According to r2SCAN-D4//ωB97X-D3(BJ), gaseous Co(EtCp)F⁺ (triplet, cation of: (ethylcyclopentadienyl)fluorocobalt) (remark: a ground state's spin is unsure) has a ΔE<sub>elec</sub>(singlet − triplet) of -0.29 eV and an electronic energy of the quintet relative to the triplet of 0.09 eV.